Formula & Symmetry & System & Method & Remark & Result \\
\hline
AlO$_3$Ti & Pnma, #62 & (001) biaxial strain, ε$_∥$ = +4.5%, ε$_⊥$ = 0 & DFT (r2SCAN) & - & largest local magnetic moment (spin contribution) 0.932 μB; median optical excitation energy 2.429 eV; strain energy 55.23 meV/atom; average of the two in-plane principal stresses (tension taken as positive) 15.81 GPa \\
V3GaC & Pm-3m & on the lattice of Ti3GaC & MS-B86bl & - & density of states within about 0.2 eV of the Fermi energy 0.767 states/eV per atom; spin polarization near E$_{F}$ 36.98 %; largest local magnetic moment (spin contribution) 1.372 μB \\
Si$_{2}$H$_{2}$Cl$_{4}$ & No. 14 & - & HSE06+D3(BJ) & - & theoretical E$_{g}$ (direct) 5.793 eV \\
Rb2LiCdF6 & Fm-3m & +1% biaxial strain in the (001) plane & PET-MAD-S 1.6 (machine-learned potential) & - & strain energy 0.488 meV/atom; average of the two in-plane principal stresses (tension taken as positive) 0.529 GPa \\
AgMn$_{2}$GaTe$_{4}$ & No. 121 & using the AgCd$_{2}$GaTe$_{4}$ cell parameters & hybrid DFT (HSE06) & - & largest local magnetic moment (spin contribution) 4.509 μB \\
Cs$_{3}$In$_{3}$As$_{2}$ & No. 166 & - & SCAN & - & density of states within about 0.2 eV of the Fermi energy 1.134 states/eV per atom \\
MgCaSTe & Amm2 & - & DFT (r2SCAN) & - & directionally averaged hole effective mass (harmonic mean) 0.389 m₀ \\
Zn$_{3}$STe$_{2}$ & No. 156 & - & GAM & - & lowest Γ-point phonon frequency excluding acoustic modes (imaginary reported as negative) 32.46 cm^-1 \\
Co3Ga2 & P4/mmm & - & MACE-MPA-0 (machine-learned potential) & without LO-TO splitting & highest phonon wavenumber at q = 0 (without LO–TO splitting) 230 cm^-1 \\
Si$_{2}$H$_{7}$N$_{3}$O$_{2}$ & No. 2 & - & rVV10 & - & theoretical VBM–CBM gap 3.22 eV \\
La$_{2}$PdAl & No. 123 & - & DFT (r2SCAN) & doubtful: it relaxed to a cell whose proportions differ from the given one's by over 8% & atomic volume 26.2 Å³ per atom \\
C4H12Cl2CoN20 & P4nc & at 16 GPa & DD-RSH-CAM & - & theoretical VBM–CBM gap 5.27 eV \\
CaPtGe$_{2}$ & No. 166 & - & hybrid DFT (HSE06) & - & theoretical VBM–CBM gap 0.00 eV \\
TiF3 & Pm-3m & - & LDA+U & - & net spin moment 0.25 μB/atom \\
LiAgCrO$_{4}$ & No. 82 & using the LiAgMoO$_{4}$ cell parameters & MACE-MPA-0 (machine-learned potential) & - & C44 15.94 GPa; Hill-averaged Poisson ratio 0.277; polycrystalline longitudinal sound velocity 3.377 km s⁻¹; polycrystalline shear wave velocity 1.874 km s⁻¹; elastic Debye temperature θ$_{D}$ 242.1 K \\
La$_{6}$BiSbSe$_{6}$ & No. 8 & - & MACE-MPA-0 (machine-learned potential) & - & K$_{0}$ 34 GPa \\